rhombohedral Pd3Mg2Sc2 (R-3m, #166) by r2SCAN → absolute value of the nuclear quadrupole coupling constant of magnesium 7.66 MHz, highest Mg NQR frequency 2.30 MHz
tetragonal SnGaZn2Ba (I4mm, #107) by r2SCAN → absolute value of the nuclear quadrupole coupling constant of zinc 8.39 MHz, highest Zn NQR frequency 2.48 MHz, electric field gradient Vzz at Ga 3.64 ×10²¹ V/m², quadrupole asymmetry parameter for gallium 0.00, absolute value of the nuclear quadrupole coupling constant of gallium 15.1 MHz, highest Ga NQR frequency 7.53 MHz
monoclinic AgPd2Ba2 (C2/c, #15) by r2SCAN → absolute value of the nuclear quadrupole coupling constant of palladium 202 MHz, highest Pd NQR frequency 55.9 MHz, electric field gradient Vzz at Ag -11.3 ×10²¹ V/m², quadrupole asymmetry parameter for silver 0.02
Cs3NaMn2I9 (P-3m1) by r2SCAN+U+rVV10 → absolute value of the nuclear quadrupole coupling constant of manganese 4.03 MHz, highest Mn NQR frequency 1.21 MHz
orthorhombic AgNaRb2Se2 (Ibam, #72) by r2SCAN+rVV10 → absolute value of the nuclear quadrupole coupling constant of sodium 0.898 MHz, highest Na NQR frequency 0.511 MHz, electric field gradient Vzz at Ag 1.00 ×10²¹ V/m², quadrupole asymmetry parameter for silver 0.92, electric field gradient Vzz at Se 9.41 ×10²¹ V/m², quadrupole asymmetry parameter for selenium 0.88
hexagonal Rb2Cs4SbAs (P-6m2, #187) by r2SCAN+rVV10 → absolute value of the nuclear quadrupole coupling constant of arsenic 6.73 MHz, highest As NQR frequency 3.37 MHz
northupite (Na3MgC2O6Cl) by r2SCAN → absolute value of the nuclear quadrupole coupling constant of oxygen 7.87 MHz, highest O NQR frequency 2.09 MHz, electric field gradient Vzz at Cl 0.75 ×10²¹ V/m², quadrupole asymmetry parameter for chlorine 0.00, absolute value of the nuclear quadrupole coupling constant of chlorine 1.49 MHz, highest Cl NQR frequency 0.743 MHz
Rb2CrCl5 (P4/mmm) by r2SCAN+U+rVV10 → absolute value of the nuclear quadrupole coupling constant of chromium 23.4 MHz, highest Cr NQR frequency 11.7 MHz
monoclinic MnSrS2 (P2_1/c, #14) by r2SCAN → absolute value of the nuclear quadrupole coupling constant of manganese 17.0 MHz, highest Mn NQR frequency 5.03 MHz
ZrPd8Ga2 (C2/m) by r2SCAN → absolute value of the nuclear quadrupole coupling constant of gallium 18.2 MHz, highest Ga NQR frequency 9.87 MHz
rhombohedral VNi3Se3S (R3m, #160) by r2SCAN → absolute value of the nuclear quadrupole coupling constant of vanadium 0.894 MHz, highest V NQR frequency 0.192 MHz, electric field gradient Vzz at Se -10.1 ×10²¹ V/m², quadrupole asymmetry parameter for selenium 0.02, electric field gradient Vzz at S -5.17 ×10²¹ V/m², quadrupole asymmetry parameter for sulfur 0.00
Hf3NiBe2Al3 (P-62m) by r2SCAN → absolute value of the nuclear quadrupole coupling constant of nickel 7.98 MHz, highest Ni NQR frequency 3.99 MHz, electric field gradient Vzz at Be -0.26 ×10²¹ V/m², quadrupole asymmetry parameter for beryllium 0.00, absolute value of the nuclear quadrupole coupling constant of beryllium 0.332 MHz, highest Be NQR frequency 0.166 MHz